DFT results

crystal	symmetry	theory	remark	ΔE_mix vs. R3 Ga₃AlO₆ and R3 Sc₃AlO₆ [meV/atom]
Sc2GaAlO6	R3	PBE+rVV10L	doubtful: it includes the strain energy of another functional's geometry	9.306